1. Ti2AlC(0001)/Ta2Si(101) interface: r2SCAN+rVV10 work of separation per unit area 4.09 J/m², closest atomic contact across the interface 2.50 angstrom, work function difference (Ti2AlC minus Ta2Si) 0.75 eV
2. Lu2O3(110)/Dy2O3(110) interface: r2SCAN+rVV10 work of separation per unit area 3.27 J/m², closest atomic contact across the interface 2.17 angstrom, interfacial dipole energy 0.48 eV
3. Pm-3m TbZn(100) on Fd-3m LaRh2(100): r2SCAN+rVV10 work of separation per unit area 3.44 J/m², closest atomic contact across the interface 2.41 angstrom, work function difference (TbZn minus LaRh2) 0.29 eV
4. Lu2Sn2O7(110)/AlSb(110) interface: r2SCAN+rVV10 work of separation per unit area 1.16 J/m², closest atomic contact across the interface 1.78 angstrom, interfacial dipole energy -0.70 eV
5. BiI3(01-12)/BaSrTi2O6(110) [perovskite (100)] interface: r2SCAN+rVV10 work of separation per unit area 0.62 J/m², closest atomic contact across the interface 2.37 angstrom, interfacial dipole energy 1.06 eV
6. TiSi2(111) [Fddd]/monoclinic ZrO2(11-1) interface: r2SCAN+rVV10 (remark: this method failed a lab check: work of separation) work of separation per unit area 0.89 J/m²
7. CoSi2(111)/KNdTe2(10-14) interface: r2SCAN+rVV10 (remark: this method failed a lab check: work of separation) work of separation per unit area 0.79 J/m²
8. Pm-3m Rb3AuO(110) on Pbam Bi2Al4O9(010): r2SCAN+rVV10 work of separation per unit area 1.40 J/m², closest atomic contact across the interface 2.07 angstrom, interfacial dipole energy -1.89 eV
9. BaS(100)/ScAlN2(010) [wurtzite (10-10)] interface: r2SCAN+rVV10 work of separation per unit area 0.91 J/m², closest atomic contact across the interface 2.84 angstrom, interfacial dipole energy -0.12 eV
10. Co2AlSi2(01-11)/Ba2In2O5(100) interface: r2SCAN+rVV10 (remark: this method failed a lab check: work of separation) work of separation per unit area 2.42 J/m²
11. Fd-3m LiGa(100) on Pnma CaSc2O4(001): r2SCAN+rVV10 (remark: this method failed a lab check: work of separation) work of separation per unit area 1.10 J/m²
12. R-3m Ba3V2O8(0001) on Pnma LaYO3(110): r2SCAN+rVV10 work of separation per unit area 1.26 J/m², closest atomic contact across the interface 2.49 angstrom, interfacial dipole energy -1.34 eV
13. MgCO3(10-14)/FeBO3(10-14) interface: r2SCAN+rVV10 work of separation per unit area 1.69 J/m², closest atomic contact across the interface 2.05 angstrom, interfacial dipole energy -0.49 eV
14. Lu2O3(110)/trigonal La2O3(0001) interface: r2SCAN+rVV10 work of separation per unit area 1.41 J/m², closest atomic contact across the interface 2.09 angstrom, interfacial dipole energy -0.31 eV
15. Ce(001) on B-ended Ta2B(001) (CuAl2 structure): r2SCAN+rVV10 interface separation energy 3.27 J/m², min(W_sep, 2γ_metal) 2.92 J/m², contact angle θ 0 deg, interfacial spacing d 1.87 angstrom
16. Ag(111) on a NiGe(210) substrate: r2SCAN+rVV10 interface separation energy 1.91 J/m², min(W_sep, 2γ_metal) 1.91 J/m², contact angle θ 57 deg, interfacial spacing d 1.87 angstrom
17. InS(010)/CdTe(110) interface: r2SCAN+rVV10 work of separation per unit area 0.50 J/m², closest atomic contact across the interface 2.54 angstrom, interfacial dipole energy 1.10 eV
18. PtS2(0001)/SrBiO3(011) interface: r2SCAN+rVV10 work of separation per unit area 0.33 J/m², closest atomic contact across the interface 3.10 angstrom, interfacial dipole energy 1.21 eV
19. CuPd(110) on a LaB6(111) substrate: r2SCAN+rVV10 interface separation energy 2.51 J/m², min(W_sep, 2γ_metal) 2.51 J/m², contact angle θ 73 deg, interfacial spacing d 1.68 angstrom
20. Cs2ZrCl6(100)/Sr4P2O(001) interface: r2SCAN+rVV10 work of separation per unit area 0.20 J/m², closest atomic contact across the interface 3.19 angstrom, interfacial dipole energy -0.47 eV
21. ZnTe(110)/Na3OCl(110) interface: r2SCAN+rVV10 work of separation per unit area 1.04 J/m², closest atomic contact across the interface 1.92 angstrom, interfacial dipole energy 3.65 eV
22. V3Sb(100)/HfH2(112) interface: r2SCAN+rVV10 work of separation per unit area 3.57 J/m², closest atomic contact across the interface 1.82 angstrom, work function difference (V3Sb minus HfH2) 0.11 eV
23. ScAl3(111)/WS2(0001) interface: r2SCAN+rVV10 (remark: this method failed a lab check: work of separation) work of separation per unit area 0.34 J/m²
24. ScPt(110)/ZnGa2O4(110) interface: r2SCAN+rVV10 (remark: this method failed a lab check: work of separation) work of separation per unit area 2.96 J/m²
25. Mo2C(010)/FeSn2(110) interface: r2SCAN+rVV10 work of separation per unit area 3.20 J/m², closest atomic contact across the interface 2.00 angstrom, work function difference (Mo2C minus FeSn2) -0.02 eV
26. NbSe3(10-1)/TiSi2(021) [Cmcm] interface: r2SCAN+rVV10 work of separation per unit area 0.56 J/m², closest atomic contact across the interface 2.51 angstrom, work function difference (NbSe3 minus TiSi2) -0.16 eV
27. Ta(110) on Ti2N(101) (anti-rutile structure): r2SCAN+rVV10 interface separation energy 3.79 J/m², min(W_sep, 2γ_metal) 3.79 J/m², contact angle θ 71 deg, interfacial spacing d 1.88 angstrom
28. Cmce KO(110) on F-43m ZnS(110): r2SCAN+rVV10 work of separation per unit area 0.54 J/m², closest atomic contact across the interface 1.96 angstrom, interfacial dipole energy -1.96 eV
29. TiN(001) on Ca-ended CaZrO3(010) (orthorhombic perovskite structure): r2SCAN+rVV10 (remark: this method failed a lab check: a work of adhesion's change between two substrates) interface separation energy 1.01 J/m², min(W_sep, 2γ_metal) 1.01 J/m², contact angle θ 116 deg
30. Fd-3m LuRh2(110) on Fm-3m Cs2TeCl6(110): r2SCAN+rVV10 (remark: this method failed a lab check: work of separation) work of separation per unit area 2.39 J/m²
31. Ir(001) on a MoC(10−11) substrate: r2SCAN+rVV10 (remark: this method failed its lab check) interface separation energy 5.78 J/m², min(W_sep, 2γ_metal) 5.78 J/m², contact angle θ 51 deg
32. YGe(001)/BaB2O4(11-20) interface: r2SCAN+rVV10 (remark: this method failed a lab check: work of separation) work of separation per unit area 0.88 J/m²